DFT results

formula	space group	functional	result
HfAsTe	Immm	G₀W₀@HSE06 with spin-orbit coupling	E_inv (G0W0, negative for inverted bands) -1.88 eV; G0W0 class margin 1.88 eV
Ca2NBr	R-3m	r2SCAN+rVV10	shear modulus 42 GPa; tensile modulus 104 GPa
nickel trifluoride (NiF3)	R-3, no. 148	r2SCAN+U	calculated density 4.48 g/cm³; E_hull (compound itself excluded from the hull) -94 meV atom⁻¹
SrCaP2	P-62m	r2SCAN+rVV10	formation energy -1.28 eV per atom